tetragonal tantalum dioxyfluoride (TaO$_2$F) (P$\bar{4}$m2, #115); HSE06; ΔH$_f$ -3.00 eV per atom
tetragonal BiLu$_2$O$_4$Th (P4/mmm, #123); r2SCAN; ΔH$_f$ -3.33 eV per atom